{"formula": "F3Kr", "sg": "P2_1/c", "xc": "r2SCAN+D3(BJ)", "cell volume per atom [Å^3/atom]": 16.2}
{"formula": "Ge6Si3C", "sg": "R3m", "case": "+1.2% biaxial strain in the (0001) plane", "xc": "PET-MAD-S 1.6 (machine-learned potential)", "cell volume per atom [Å^3/atom]": 20.2}
{"formula": "AsB4PSb2", "sg": "Pmm2", "xc": "DFT-r2SCAN", "cell volume per atom [Å^3/atom]": 15.3}
{"formula": "PdAu5Ag4", "sg": "Cmmm", "xc": "EAM (force field)", "cell volume per atom [Å^3/atom]": 16.6}
{"formula": "BaCa2NP", "sg": "P4/mmm", "case": "at 1.5 GPa", "xc": "TPSS", "cell volume per atom [Å^3/atom]": 24.2}
{"formula": "TlSnSbBr6", "sg": "P312", "case": "-1.2% biaxial strain in the (0001) plane", "xc": "DFT-r2SCAN", "cell volume per atom [Å^3/atom]": 38.0}
{"formula": "LaCmBr3Cl3", "sg": "P-6", "case": "+1.5% uniaxial strain along [11-20]", "xc": "DFT-PBEsol", "cell volume per atom [Å^3/atom]": 27.1}
{"formula": "Br5ClCs2Hf", "sg": "I4mm", "xc": "rev-vdW-DF2", "cell volume per atom [Å^3/atom]": 34.3}
{"formula": "GaLaNPt", "sg": "P4/nmm", "case": "+2.4% uniaxial strain along [100]", "xc": "PET-OMat-S (machine-learned potential)", "cell volume per atom [Å^3/atom]": 18.1}
{"formula": "Al5Co2Ru3", "sg": "R-3m", "case": "at 3 GPa", "xc": "OFR2", "cell volume per atom [Å^3/atom]": 12.3}
{"formula": "Cu4Fe3Ni", "sg": "P-4m2", "xc": "SevenNet-l3i5 (machine-learned potential)", "cell volume per atom [Å^3/atom]": 11.6}
{"formula": "CaSe2Y", "sg": "R-3m", "xc": "DFT-PBEsol", "cell volume per atom [Å^3/atom]": 23.9}
{"formula": "C3Ge7Si6", "sg": "R3m", "case": "at 12 GPa", "xc": "DFT-PBEsol", "cell volume per atom [Å^3/atom]": 15.5}
{"formula": "C3HfTa2V", "sg": "R3m", "xc": "MACE-MPA-0 (machine-learned potential)", "cell volume per atom [Å^3/atom]": 12.1}
{"formula": "Hf2Sn", "sg": "I4/mmm", "xc": "DFT-PBEsol", "cell volume per atom [Å^3/atom]": 21.2}
{"formula": "AuLaSTe", "sg": "R-3m", "xc": "rev-vdW-DF2", "cell volume per atom [Å^3/atom]": 28.4}